DFT results

Q: What does r2SCAN+U+rVV10 give for Mn₅GeBr₁₂ (C2/m, No. 12)?
A: The net magnetic moment is 0.28 μB per atom.

Task: estimate the r²SCAN result for BaCa₂Ga (Cmcm, No. 63).
Answer: net magnetic moment 0.24 μB per atom

Q: What does r²SCAN give for CsHgZnF₆ (Imma, No. 74)?
A: The net magnetic moment is 0.11 μB per atom.

Q: What does r²SCAN give for ScTa2Mn9 (R-3m)?
A: The net magnetic moment is 0.00 μB per atom.

Task: estimate the r²SCAN result for Sr₂EuUO₆ (P2₁/c, No. 14).
Answer: net magnetic moment 0.00 μB per atom

Task: estimate the r²SCAN result for Y₃Si₂ (Immm, No. 71).
Answer: net magnetic moment 0.15 μB per atom

Q: What does r²SCAN give for Co6NiAs4 (P-6m2)?
A: The net magnetic moment is 0.21 μB per atom.

Q: What does r²SCAN give for Mo2Co3Rh3 (Amm2)?
A: The net magnetic moment is 0.00 μB per atom.